{"formula": "clean, 2×1-reconstructed (001) face of silicon", "case": "band of the Si-C stretch of CH3 bonded to Si (mixed with the wag of SiH2 bonded to C and Ge; one mode per cell) at the reacting site after the step SiH3CH3(g) → SiH2CH3* + H* (at the two atoms of one dimer (bare Si and bare Ge)), A_cell = 2.4 nm²", "xc": "rev-vdW-DF2", "remark": "not checked against measurements; the product may have lower forms", "IR intensity per cell with the field normal to the surface [km/mol]": 15}
{"formula": "(101) surface of α-cristobalite SiO2 with 4.9 Q³ silanols/nm²", "case": "band of the O-H stretch of weakly hydrogen-bonded OH bonded to Si (one mode per cell) at the reacting site before the step O-HfCl3* + H2S → O-HfCl2(SH)* + HCl (earlier: HfCl4 binds at O-H and loses Cl as HCl), A_cell = 1.6 nm²", "xc": "rev-vdW-DF2", "remark": "not checked against measurements", "IR intensity per cell with the field normal to the surface [km/mol]": 120}